First-principles data

GGA-PBEsol run on intermetallic VPt3Zn2, (110)-oriented film, about 8 Å thick ({110} on the underlying tetragonal axes), with Pd for the outermost Pt finished: average DOS within approximately ±0.2 eV of the Fermi level = 0.591 states/eV per atom
HSE06 run on (11-20)-oriented Nb3WCN3 surface [#156], 7.3 Å film finished: workfunction = 4.23 eV
HSE06 run on Ba5As2 (barium arsenide) [#15], (001) face, 8.6 Å film finished: calculated Eg = 0.00 eV
r²SCAN run on La2CoPtO6 (lanthanum cobalt platinum oxide) [#14] finished: net spin moment = 0.30 μB/atom
HSE06 run on Pd3PtS8 (palladium platinum sulfide) [#12] finished: calculated Eg = 0.00 eV
r²SCAN run on Nb2C [P-3m1], In substituting for Nb, 1 in 18 finished: lattice parameter a = 3.141 angstrom, length of lattice vector c = 4.996 angstrom, mean dopant–neighbour distance over the 3 closest atoms = 2.453 angstrom, per-atom volume change ΔV/V0 = 0.857 %
LDA run on CaNi4O8 (calcium nickel oxide) [#166], cobalt substitutional on nickel (Co_Ni) (site 1 of 2), 1 in 8 finished: average DOS within approximately ±0.4 eV of the Fermi level = 0.614 states/eV per atom, degree of spin polarisation around EF = 13.88 %, total spin magnetic moment of the cell = 1.604 Bohr magnetons, max. atomic spin moment ms = 1.084 Bohr magnetons
LDA run on intermetallic Pd8AuSn2 [#71], neutral palladium-on-tin antisite (Pd_Sn), 33-atom cell, from the pure elements (remark: doubtful: it includes the strain energy of another functional's geometry) finished: defect formation enthalpy ΔHf = 2.83 eV